1. bixbyite In2O3 (Ia-3, no. 206), Zn_In–Zr_In, charge +1, spin 1/2, on the In site with 6 O at a mean 2.19 Å and the In site with 6 O at a mean 2.19 Å, about C1 symmetry, nucleus: In with 6 O at 2.12 to 2.26 Å, 2.26 Å from the atom with the most spin: DD-PBE0 on HSE06 geometries quadrupole coupling eQVzz/h of ¹¹⁵In 170 MHz, net spin on the atom (in its Voronoi cell) -0.006 electrons